At the MACE-MPA-0 (machine-learned potential) level, the neutral Mg vacancy in wurtzite MgO [P6₃mc] (oxygen-rich, 36 atoms/cell) shows a formation enthalpy of 1.6 eV. At the GGA-PBEsol level, a neutral Cd-on-Sn antisite defect in cadmium zinc tin oxide (CdZn₃Sn₂O₈) [Imm2] (28-atom host supercell, chemical potentials taken from the elemental phases) shows a formation enthalpy of 4.7 eV. According to PET-OMAD-S (machine-learned potential), a neutral Ta-on-Zr antisite defect (site 1 of 3) in zirconium tantalum carbide (ZrTaC₂) [Pmm2] (24-atom host supercell, chemical potentials taken from the elemental phases) has a formation enthalpy of 0.6 eV. At the GGA-PBEsol level, a neutral Cu-on-In antisite defect in chalcopyrite InCuSe₂ [I4̄2d] (32-atom host supercell, chemical potentials taken from the elemental phases) shows a formation enthalpy of 1.1 eV. According to r²SCAN, a neutral As vacancy in Nb2CAs MAX phase [P63/mmc] (32-atom cell, from the pure elements) has a formation enthalpy of 2.5 eV. According to PET-OMat-S+D3(BJ) (machine-learned potential), a neutral Se-on-S antisite defect in W₂SSe₃ [P1̄] (24-atom host supercell, chemical potentials taken from the elemental phases) has a formation enthalpy of 0.6 eV. At the GGA-PBEsol level, the neutral P vacancy (site 2 of 2) in Al₆P₅N [P31m] (36-atom host supercell, chemical potentials taken from the elemental phases) (remark: doubtful) shows a formation enthalpy of 3.8 eV. According to GGA-PBEsol, a neutral Be-on-Zn antisite in BeZnSe2 [P3m1] (36-atom cell, from the pure elements) has a formation enthalpy of -0.4 eV. According to PBE+D3, the neutral In vacancy in indium aluminum nitride (InAl₃N₄) [P3m1] (32-atom host supercell, chemical potentials taken from the elemental phases) (remark: doubtful: it includes the strain energy of another functional's geometry) has a formation enthalpy of 5.0 eV. At the LDA level, the neutral Sn vacancy in potassium tin phosphide (KSnP) [P6₃mc] (24-atom host supercell, chemical potentials taken from the elemental phases) (remark: doubtful: it includes the strain energy of another functional's geometry) shows a formation enthalpy of 2.8 eV. At the GGA-PBEsol level, the neutral Ba vacancy in SrBaPI [R3m] (28-atom host supercell, chemical potentials taken from the elemental phases) shows a formation enthalpy of 4.7 eV. According to BLYP, a neutral C-on-Al antisite (4-fold site) in rhombohedral Al4C3 [R-3m] (under -1.5% of biaxial strain in the (0001) plane, 28-atom cell, C-rich) (remark: doubtful: it includes the strain energy of another functional's geometry) has a formation enthalpy of 4.2 eV. At the r²SCAN level, a neutral interstitial H atom in hafnium zirconium nitride (Hf₃Zr₂N₅) [R3̄m] (30-atom host supercell, chemical potentials taken from the elemental phases) shows a formation enthalpy of 1.2 eV. According to r²SCAN, the neutral O vacancy (next to 1 Mg and 3 Zn) in magnesium cadmium zinc oxide (MgCdZn₄O₆) [Pmm2] (24-atom host supercell, chemical potentials taken from the elemental phases) (remark: doubtful: it includes the strain energy of another functional's geometry) has a formation enthalpy of 4.7 eV. At the r2SCAN+rVV10 level, the neutral Se vacancy (site 3 of 4) in Sn₃TiS₄Se₄ [P3m1] (36-atom host supercell, chemical potentials taken from the elemental phases) (remark: doubtful: it includes the strain energy of another functional's geometry) shows a formation enthalpy of 1.6 eV. At the LDA level, a neutral Si vacancy (site 11 of 11) in GeSi11 [Cm] (36-atom cell, Ge-rich) (remark: doubtful: it includes the strain energy of another functional's geometry) shows a formation enthalpy of 3.4 eV. At the SevenNet-l3i5 (machine-learned potential) level, the neutral Mg vacancy in hexagonal MgCsCl₃ (30-atom host supercell, chemical potentials taken from the elemental phases) shows a formation enthalpy of 6.4 eV. At the PET-MAD-S 1.6 (machine-learned potential) level, a neutral Si vacancy in orthorhombic PtSi [Pnma] (32-atom cell, Si-rich) shows a formation enthalpy of 0.9 eV. At the PET-MAD-S 1.6 (machine-learned potential) level, the neutral S vacancy (next to 3 Pt) in PtSn₂S₄Se₂ [P3̄m1] (36-atom host supercell, chemical potentials taken from the elemental phases) (remark: doubtful: it includes the strain energy of another functional's geometry) shows a formation enthalpy of 2.5 eV. At the PET-OMat-S (machine-learned potential) level, the neutral Si vacancy in willemite-II Si₃N₄ (nitrogen-rich, 28 atoms/cell) shows a formation enthalpy of 7.6 eV. According to PET-OMat-S (machine-learned potential), a neutral N interstitial in yttrium scandium gallium nitride (YScGaN₃) [P3m1] (biaxially strained by -3% in the (0001) plane, supercell of 24 atoms, pure-element chemical potentials) has a formation enthalpy of 3.5 eV. According to vdW-DF-C09, a neutral interstitial H atom in tantalum titanium silicide (TaTi₃Si₄) [Pmmm] (32-atom host supercell, chemical potentials taken from the elemental phases) (remark: doubtful: it includes the strain energy of another functional's geometry) has a formation enthalpy of 0.6 eV. According to SevenNet-0 (machine-learned potential), the neutral Ba vacancy in CuBa₂O₂Br [R3̄m] (24-atom host supercell, chemical potentials taken from the elemental phases) has a formation enthalpy of 5.3 eV. According to r2SCAN+rVV10, the neutral Se vacancy in sulvanite-type TaCu₃Se₄ (32-atom host supercell, chemical potentials taken from the elemental phases) (remark: doubtful: it includes the strain energy of another functional's geometry) has a formation enthalpy of 4.2 eV. At the GGA-PBEsol level, a neutral Li-on-Ta antisite defect (site 2 of 2) in potassium lithium tantalum oxide (KLiTa₂O₆) [R3] (30-atom host supercell, chemical potentials taken from the elemental phases) (remark: doubtful) shows a formation enthalpy of 11.9 eV. According to r²SCAN, a neutral Ge interstitial in SnSiGe2 [Pmn21] (32-atom cell, from the pure elements) has a formation enthalpy of 3.8 eV. At the AM05 level, the neutral C vacancy (site 2 of 4) in TaSi₃C₄ [P3m1] (32-atom host supercell, chemical potentials taken from the elemental phases) (remark: doubtful: it includes the strain energy of another functional's geometry) shows a formation enthalpy of 2.1 eV. According to MACE-MPA-0 (machine-learned potential), a neutral Al-on-Ir antisite in B2 AlIr [Pm-3m] (32-atom cell, Ir-rich) has a formation enthalpy of 4.4 eV. According to GGA-PBEsol, a neutral Cd-on-Na antisite defect in intermetallic Na₂CdSn [P6₃/mmc] (32-atom host supercell, chemical potentials taken from the elemental phases) (remark: doubtful) has a formation enthalpy of 0.9 eV. According to r²SCAN, a neutral Te-on-Se antisite defect (site 2 of 2) in Cd₂SeTe [P2] (24-atom host supercell, chemical potentials taken from the elemental phases) has a formation enthalpy of 0.4 eV. According to revPBE, the neutral Si vacancy (next to 1 Ge, 1 Si and 2 Sn) in Sn₂GeSi₉ [P31m] (36-atom host supercell, chemical potentials taken from the elemental phases) (remark: doubtful: it includes the strain energy of another functional's geometry) has a formation enthalpy of 1.0 eV. At the GGA-PBE level, the neutral Al vacancy in Al₄P₂AsSb [P4̄2m] (32-atom host supercell, chemical potentials taken from the elemental phases) shows a formation enthalpy of 3.4 eV.